Na₂LiRhCl₆ (sodium lithium rhodium chloride) (space group R3, #146) (under uniaxial strain of -0.8% in the [0001] direction) was studied in DFT-PBEsol, where its static dielectric constant equals 6.